First-principles data

Q: What does DFT (r2SCAN) give for crystalline W3Ti on amorphous HfO2 with 7 O/nm² between them (remark: a learned potential made the glass)?
A: The Φm of the separated electrode is 5.376 eV and the ideal work of separation with unrelaxed surfaces is 2.679 J/m2.

Task: estimate the r²SCAN with HSE06 band edges result for a crystalline HfTaN2/amorphous HfO2 gate stack, with 7 interfacial O atoms per nm² (remark: a learned potential made the glass; doubtful).
Answer: Schottky barrier to the valence band 3.412 eV

Q: What does r²SCAN with HSE06 band edges give for Rh2Si on CdTe(110) (remark: this method failed a lab check: a barrier's change between two contacts on one III–V crystal; this method failed a lab check: a barrier's change between two nitrides or other such compounds on Si or Ge)?
A: The Schottky barrier to the conduction band is 0.23 eV and the Schottky barrier to the valence band is 1.01 eV.

Task: estimate the r²SCAN+rVV10 with HSE06 band edges result for the AlSb(110)/AgGaTe2(110) interface, fit 3 (remark: this method missed its lab check).
Answer: VBM of AlSb relative to AgGaTe2 0.13 eV and CBM of AlSb relative to AgGaTe2 0.63 eV

Q: What does r²SCAN+rVV10 give for TiN(001) in contact with NaCl(110) (rock salt type)?
A: The separation between the metal and substrate slabs is 2.87 Å.

Task: estimate the r²SCAN with HSE06 band edges result for La4Rh3 on Ge(001) (remark: this method failed its lab check).
Answer: Schottky barrier to the conduction band 0.23 eV and Schottky barrier to the valence band 0.42 eV

Q: What does r²SCAN+rVV10 with HSE06 band edges give for a Dy(10-11)/BAs(110) Schottky contact (remark: this method failed a lab check: a barrier's change between two metals on one substrate; 4f levels left out)?
A: The Schottky barrier to the conduction band is 1.31 eV and the Schottky barrier to the valence band is 0.44 eV.

Q: What does DFT (r2SCAN) give for a largely disordered Zn3Al/amorphous HfSiO4 gate stack, with 7 interfacial O atoms per nm² (remark: a learned potential made the glass)?
A: The Φm of the separated electrode is 4.718 eV.

Task: estimate the DFT (r2SCAN) result for the ScPt3/Si(100) interface.
Answer: interfacial energy -0.03 J/m2

Q: What does hybrid DFT (HSE06) give for Zr_Ti at the C54-TiSi2(111)/Si(001) interface (incorporated dose: 1.12x10^14 at/cm2) (remark: an idealized interface; the same calculation in r2SCAN failed its lab check)?
A: The energy change on moving the dopant from bulk C54-phase TiSi2 to the interface is -0.78 eV and the electron Schottky barrier height shift, doped minus undoped is -0.02 eV.

Q: What does r²SCAN+rVV10 give for Pnma PtSi(011) on F-43m InP(110)?
A: The shortest nearest-neighbor distance across the interface is 2.23 Å and the dipole potential step across the interface is 0.33 eV.

Task: estimate the r²SCAN+rVV10 result for a Nb3Si2(100)/Fe2B(101) junction.
Answer: W_sep 3.94 J/m2, shortest nearest-neighbor distance across the interface 2.04 Å and contact potential difference Φ(Nb3Si2) − Φ(Fe2B) -0.71 eV

Q: What does r²SCAN+rVV10 give for the cubic CdSe(110)/InGaSb2(112) [zincblende (110)] interface, fit 2 (remark: not checked against measurements)?
A: The VBM of CdSe relative to InGaSb2 is -1.32 eV and the CBM of CdSe relative to InGaSb2 is -0.26 eV.

Task: estimate the r²SCAN with HSE06 band edges result for the LaPb3/3C-SiC(100) interface (remark: this method failed its lab check).
Answer: Schottky barrier to the conduction band 0.44 eV and Schottky barrier to the valence band 1.78 eV

Task: estimate the r²SCAN+rVV10 result for a Cs2S(001)/CaMg2N2(10-11) junction.
Answer: W_sep 0.39 J/m2, shortest nearest-neighbor distance across the interface 2.55 Å and dipole potential step across the interface -1.23 eV

Q: What does r²SCAN+rVV10 give for Ba(110) in contact with SrO(001) (rock salt type)?
A: The separation between the metal and substrate slabs is 2.78 Å.

Task: estimate the r²SCAN+rVV10 result for a ThGe(100)/CaMg2Sb2(10-11) junction (remark: this method failed a lab check: work of separation).
Answer: W_sep 0.80 J/m2

Q: What does r²SCAN+rVV10 give for a Bi2OS2(001)/WSe2(0001) junction?
A: The W_sep is 0.36 J/m2, the shortest nearest-neighbor distance across the interface is 3.66 Å and the dipole potential step across the interface is 0.06 eV.

Task: estimate the r²SCAN+rVV10 result for a Cu2ZnGeTe4(001)/CrN(100) junction.
Answer: W_sep 1.18 J/m2, shortest nearest-neighbor distance across the interface 1.98 Å and dipole potential step across the interface 1.18 eV

Q: What does DFT (r2SCAN) give for a crystalline Ta3WN4/amorphous Al2O3 gate stack, with 4.5 interfacial O atoms per nm² (remark: a learned potential made the glass; this method failed its lab check)?
A: The effective work function of the metal on the dielectric is 5.539 eV.

Task: estimate the r²SCAN+rVV10 with HSE06 band edges result for a PtGe2(110)/CdCN2(01-12) Schottky contact (remark: this method failed a lab check: a barrier's change between two metals on one substrate).
Answer: Schottky barrier to the conduction band 1.64 eV and Schottky barrier to the valence band 1.95 eV

Task: estimate the dielectric-dependent PBE0 result for amorphous Zr0.9Ba0.1O1.9 on 4H-SiC (remark: a learned potential made the glass).
Answer: calculated band gap of the dielectric 5.571 eV

Q: What does r²SCAN+rVV10 with HSE06 band edges give for P-6m2 NbN(10-10) on R-3m RbErO2(0001) (remark: this method failed a lab check: a barrier's change between two metals on one substrate; 4f levels left out)?
A: The Schottky barrier to the conduction band is 4.37 eV and the Schottky barrier to the valence band is 0.72 eV.

Task: estimate the hybrid DFT (HSE06) result for As_Si substitutional defect at the C54 TiSi2(311)/Si(111) interface (incorporated dose: 1.3x10^14 at/cm2) (remark: the contact is strongly strained; an idealized interface; the same calculation in r2SCAN failed its lab check).
Answer: energy of segregation from the silicon interior to the interface -0.89 eV, energy change on moving the dopant from bulk C54-phase TiSi2 to the interface -0.20 eV and ΔE(Si → C54-TiSi2) for the dopant, bulk to bulk -0.69 eV